1. (H3O)2ZrF6 (space group C2/c): r2SCAN+rVV10 number of electrons in occupied 4d states per Zr atom 1.5, Zr 4d-band center vs. VBM (occupied states) -2.72 eV, number of electrons in occupied 2p states per O atom 5.0, O 2p-band center vs. VBM (occupied states) -3.86 eV, number of electrons in occupied 1s states per H atom 0.4, H 1s-band center vs. VBM (occupied states) -6.34 eV
2. Ta6Mo5Si (space group Immm): r2SCAN enthalpy of formation -0.23 eV atom⁻¹
3. CsCaBiCl6 (space group P312): r2SCAN+rVV10 modulus of the calcium nuclear quadrupole coupling e²Qq/h 0.131 MHz, highest ν_NQR(Ca) 0.028 MHz, principal EFG component Vzz at the Bi site 0.011 ×10²¹ V/m², electric field gradient asymmetry η at the bismuth nucleus 0.00, modulus of the bismuth nuclear quadrupole coupling e²Qq/h 0.110 MHz, highest ν_NQR(Bi) 0.018 MHz
4. C3H5Cl3MnN2 (space group C2/c): r2SCAN+rVV10 mean atoms-in-molecules (AIM) basin volume for Mn 11.2 Å3, mean atoms-in-molecules (AIM) basin volume for C 11.0 Å3, mean atoms-in-molecules (AIM) basin volume for N 12.1 Å3, mean atoms-in-molecules (AIM) basin volume for H 4.7 Å3, mean atoms-in-molecules (AIM) basin volume for Cl 29.9 Å3
5. YCuZnGa2 (space group I-4m2): r2SCAN CIELAB lightness L* 74, colour parameter a* 2, CIELAB b* 1, CIELAB chroma C* 3
6. technetium(IV) oxide (TcO2) (space group P2_1/c): r2SCAN magnetic moment 0.00 μB/atom
7. CaAsP (space group Pm): r2SCAN G 36.0 GPa, Young's modulus 88.7 GPa, Poisson's ratio ν 0.23, density ρ 3.71 g/cc, bulk modulus B 53.5 GPa, AU 0.45
8. Re4O9Cl8 (space group P-1): HSE06 calculated band gap Eg 1.63 eV
9. Hf6NiIr5 (space group Immm): r2SCAN D(EF) 0.57 per eV per atom
10. EuCo2(AsO4)2 (space group R-3): HSE06 calculated band gap Eg 1.96 eV
11. Nb6VSn (space group Pm-3): r2SCAN Nb 4d contribution to N(EF) in states per eV per Nb atom 0.68, V 3d contribution to N(EF) in states per eV per V atom 0.62, Sn 5s contribution to N(EF) in states per eV per Sn atom 0.013, Sn 5p contribution to N(EF) in states per eV per Sn atom 0.069
12. KNpCl6 (space group P-31c): r2SCAN+rVV10 electron effective mass 8.70 mₑ
13. Ca3Np2PuN6 (space group C2/m): r2SCAN N(EF) including spin-orbit coupling 0.42 per eV per atom
14. TmNiGa4 (space group Cmcm): r2SCAN Drude plasma energy ħΩ_p 4.89 eV, r.m.s. Fermi speed 7.19 ×10⁵ m/s, ρ0 × λ 15.9 ×10⁻¹⁶ Ω m², lowest free-carrier plasma energy 3.66 eV, maximum plasma frequency 5.72 eV, ρλ product along the best axis 12.3 ×10⁻¹⁶ Ω m²
15. C16H16ClNO4 (space group Cc): r2SCAN with spin–orbit coupling spin-orbit-induced spin splitting in the valence band 1 meV, conduction band spin-splitting energy 0.00 meV
16. CaMg2In8 (space group C2/m): r2SCAN elastic modulus c46 0.6 GPa